{"formula": "trigonal CaMg₂Bi₂(0001) on cubic GaAs(111)A, lattice match 2", "xc": "r2SCAN+rVV10 with HSE06 band edges", "valence offset (film less substrate) [eV]": 0.733, "conduction offset (film less substrate) [eV]": -0.00299}
{"formula": "P63/mmc Pt2B(0001) on P-6m2 WC(11-20)", "xc": "r2SCAN+rVV10", "work of separation [J/m²]": 4.31, "shortest distance across [Å]": 2.14, "contact potential [eV]": 0.641}
{"formula": "palmierite-type Ba₃V₂O₈(0001) covered by tetragonal BaCu₂O₂(100)", "xc": "r2SCAN+rVV10", "work of separation [J/m²]": 0.817, "shortest distance across [Å]": 1.82, "interface dipole [eV]": 1.37}
{"formula": "α-W(100) covered by orthorhombic Co₂Si(100)", "xc": "r2SCAN+rVV10", "work of separation [J/m²]": 6.63, "shortest distance across [Å]": 2.33, "contact potential [eV]": -0.267}
{"formula": "ScOBr/PtSe₂ heterobilayer", "xc": "r2SCAN+rVV10", "binding energy [meV/Å²]": 10.8, "spacing [Å]": 3.50, "interface dipole [eV]": -0.0866}
{"formula": "cubic CaTe(100) on cubic BaTe(100)", "xc": "r2SCAN+rVV10 with HSE06 band edges", "valence offset (film less substrate) [eV]": 0.161, "conduction offset (film less substrate) [eV]": 0.141}
{"formula": "R-3m NaScO2(10-14) on P4mm BaTiO3(100)", "xc": "r2SCAN+rVV10 with HSE06 band edges", "valence offset (film less substrate) [eV]": -0.121, "conduction offset (film less substrate) [eV]": 2.38}
{"formula": "Fm-3m Pt(111) on P-3m1 ZrSe2(0001)", "xc": "r2SCAN+rVV10", "remark": "this method failed a lab check: work of separation", "work of separation [J/m²]": 1.08}
{"formula": "tetragonal CuGaSe₂(110) covered by tetragonal InGaP₂(112) [zincblende (110)], lattice match 2", "xc": "r2SCAN+rVV10", "work of separation [J/m²]": 1.47, "shortest distance across [Å]": 2.21, "interface dipole [eV]": -0.137}
{"formula": "cubic Lu₂Ti₂O₇(100) covered by cubic TiRu(100)", "xc": "r2SCAN+rVV10", "shortest distance across [Å]": 1.92, "interface dipole [eV]": -1.92}
{"formula": "K(110) on a HfO₂(100) (polar orthorhombic hafnia type) substrate", "xc": "r2SCAN+rVV10 with HSE06 band edges", "electron barrier [eV]": 1.11}
{"formula": "gallium tin oxide Ga₄SnO₈", "sg": "C2/m, No. 12", "xc": "derived from HSE06 and from an estimate of the branch point (r2SCAN)", "shifted height of the branch point above the conduction-band bottom [eV]": -0.387}
{"formula": "1T-PtTe₂(0001)/orthorhombic Pb₃O₄(100) interface, lattice match 2", "xc": "r2SCAN+rVV10 with HSE06 band edges", "remark": "this method failed a lab check: a barrier's change between two metals on one substrate", "electron barrier [eV]": 0.0637, "hole barrier [eV]": 1.68}
{"formula": "Fm-3m Ir(100) on P4/nmm WO3(001)", "xc": "r2SCAN+rVV10", "remark": "this method failed a lab check: work of separation", "work of separation [J/m²]": 0.998}
{"formula": "tetragonal CuAlSe₂(110) covered by tetragonal BPO₄(100)", "xc": "r2SCAN+rVV10", "work of separation [J/m²]": 0.272, "shortest distance across [Å]": 1.86, "interface dipole [eV]": -0.551}
{"formula": "P-3m1 MgBr2(0001) on C2/m In2Ge2O7(010)", "xc": "r2SCAN+rVV10", "work of separation [J/m²]": 0.328, "shortest distance across [Å]": 2.90, "interface dipole [eV]": -0.628}
{"formula": "Fm-3m Ag(100) on Pm-3m BaSnO3(100)", "xc": "r2SCAN+rVV10", "remark": "this method failed a lab check: work of separation", "work of separation [J/m²]": 1.37}
{"formula": "TiO₂(110) [P4₂/mnm] covered by tetragonal MgF₂(110), lattice match 4", "xc": "r2SCAN+rVV10", "work of separation [J/m²]": 0.772, "shortest distance across [Å]": 1.92, "interface dipole [eV]": 0.734}
{"formula": "P63/mmc BN(0001) on R-3 CrCl3(0001)", "xc": "r2SCAN+rVV10", "work of separation [J/m²]": 0.283, "shortest distance across [Å]": 3.35, "interface dipole [eV]": -0.0657}
{"formula": "orthorhombic SrBi₂Ta₂O₉(110) covered by hexagonal Ru(101̄0)", "xc": "r2SCAN+rVV10", "shortest distance across [Å]": 2.04, "interface dipole [eV]": 0.648}
{"formula": "Tl on BeTe(110)", "xc": "r²SCAN", "interface energy [J/m²]": 0.189}
{"formula": "Si/Si0.75Ge0.25 on Si0.25Ge0.75(001)", "xc": "HSE06 + spin-orbit coupling", "electron barrier from the first layer into the second [eV]": 0.198, "hole barrier from the first layer into the second [eV]": -0.122, "theoretical first layer's gap [eV]": 0.627, "theoretical second layer's gap [eV]": 0.704, "measured": "the interface of Si with Si0.75Ge0.25: conduction band offset 20 meV (Si0.75Ge0.25's edge is the higher, film, SiGe compressively strained on unstrained Si, type II, heavily doped, uncertainty at least 60 meV, X-ray photoelectron spectroscopy); the interface of Si0.75Ge0.25 with Si: valence band offset 0.13 eV (Si0.75Ge0.25's edge is the higher)"}
{"formula": "Fm-3m Au(111) on I4/mcm KInTe2(100)", "xc": "r2SCAN+rVV10", "shortest distance across [Å]": 2.72, "interface dipole [eV]": 0.896}
{"formula": "cubic ZnS(110) covered by cubic AuZn(110)", "xc": "r2SCAN+rVV10", "shortest distance across [Å]": 2.29, "interface dipole [eV]": -0.159}
{"formula": "rhombohedral Bi(0001) covered by cubic TaC(100)", "xc": "r2SCAN+rVV10", "work of separation [J/m²]": 0.711, "shortest distance across [Å]": 2.91, "contact potential [eV]": -0.501}
{"formula": "tetragonal TeO₂(110) covered by orthorhombic Ag₃PSe₄(010)", "xc": "r2SCAN+rVV10", "work of separation [J/m²]": 0.417, "shortest distance across [Å]": 2.37, "interface dipole [eV]": 0.423}
{"formula": "cubic LaP(100) on rock-salt NiO(100)", "xc": "r2SCAN+rVV10 with HSE06 band edges", "valence offset (film less substrate) [eV]": 2.17, "conduction offset (film less substrate) [eV]": -2.38}
{"formula": "tetragonal WSi₂(001)/monoclinic BiScO₃(010) interface", "xc": "r2SCAN+rVV10 with HSE06 band edges", "remark": "this method failed a lab check: a barrier's change between two metals on one substrate", "electron barrier [eV]": 0.789, "hole barrier [eV]": 2.80}
{"formula": "trigonal Ge₂Sb₂Te₅(0001) on orthorhombic Ag₃PS₄(010)", "xc": "r2SCAN+rVV10 with HSE06 band edges", "valence offset (film less substrate) [eV]": 0.929, "conduction offset (film less substrate) [eV]": -1.03}
{"formula": "tetragonal RbAlF₄(001) covered by α-Al(100)", "xc": "r2SCAN+rVV10", "remark": "this method failed a lab check: work of separation", "work of separation [J/m²]": 0.130}
{"formula": "orthorhombic TiGe₂(111)/monoclinic GdNbO₄(110) interface", "xc": "r2SCAN+rVV10 with HSE06 band edges", "remark": "this method failed a lab check: a barrier's change between two metals on one substrate; 4f levels left out", "electron barrier [eV]": 1.66, "hole barrier [eV]": 3.52}
{"formula": "tetragonal InGaSb₂(100) [zincblende (110)] on benitoite-type BaTiSi₃O₉(0001)", "xc": "r2SCAN+rVV10 with HSE06 band edges", "valence offset (film less substrate) [eV]": 3.46, "conduction offset (film less substrate) [eV]": -1.50}